With r²SCAN+rVV10, we obtain for BaSrIn2Cl6 in R3 a distance to the next valence band of 0.09 eV.
With r2SCAN, we obtain for ScTi2Ga2 in P4/mbm a states at the Fermi level of 0.95 per eV per atom.
Calculations on Co3FeS4 in P-43m with r²SCAN + SOC yield an orbital moments (spins along a, Co) of 0.082 μB and an orbital moments (spins along a, Fe) of 0.022 μB.
Calculations on ScPt3Ga2 in P6_3/mmc with r2SCAN yield a formation energy of -1.00 eV per atom.
Calculations on Mn2Pd5Cu in I4/mmm with r2SCAN yield a bulk modulus of 161 GPa.
Calculations on Ti2V2O7 in C2/m with r²SCAN+U shifted to the HSE06 gap yield an onset of direct absorption at 1 per μm of 3.05 eV, a calculated onset above band gap of 0.09 eV, an onset of direct absorption at 10 per μm of 3.13 eV, a direct absorption at 589 nm of 0.00 per μm and an efficiency of an ideal solar cell 0.5 μm thick by direct absorption of 4.0 %.
Calculations on KBiNiBr6 in P312 with r²SCAN+U+rVV10 yield a mean electron effective mass of 17.00 electron masses.
Calculations on In6MoO12 in R-3 with GW (G0W0@r²SCAN) yield a calculated band gap of 3.62 eV.
With r²SCAN+rVV10, we obtain for Y6AgTe5 in C2/m a permittivity at 633 nm (ε1) of -0.15 and a permittivity at 633 nm (ε2) of 7.0.
Calculations on Ag3GeSe2S2 in C2 with r2SCAN yield a states at the Fermi level per eV per atom of its element (Ag 4d) of 0.62, a states at the Fermi level per eV per atom of its element (Ge 4s) of 0.009, a states at the Fermi level per eV per atom of its element (Ge 4p) of 0.045, a states at the Fermi level per eV per atom of its element (Se 4p) of 1.53 and a states at the Fermi level per eV per atom of its element (S 3p) of 1.05.
With r2SCAN, we obtain for Ba9SrCa2 in P4/mmm a log moment slope with log volume of 0.20 and a hydrostatic bulk modulus of 9.9 GPa.
With r²SCAN+rVV10, we obtain for 1T-HfTe2 in P-3m1 a reflectance (450 nm) of 23 %, a reflectance (550 nm) of 46 %, a reflectance (633 nm) of 54 % and a reflectance (650 nm) of 54 %.
With r2SCAN, we obtain for Ag5TeO5 in C2/m an electrons per atom (filled shells, O 2p) of 5.0 and a band centre from the Fermi level (filled shells, O 2p) of -4.23 eV.
Calculations on La4Bi3N2 in C2/m with r²SCAN+rVV10 yield a bulk modulus of 32 GPa.
Calculations on Na2VOF4 in C2/c with r²SCAN+U yield a field gradient Vzz (V) of 5.07 ×10²¹ V/m², a field gradient's asymmetry (V) of 0.08, a quadrupole coupling size (V) of 6.38 MHz, a highest NQR line (V) of 1.37 MHz, a field gradient Vzz (O) of -1.80 ×10²¹ V/m² and a field gradient's asymmetry (O) of 0.11.
Calculations on RbCdBe2F8 in C2/m with HSE06 yield a calculated band gap of 2.85 eV.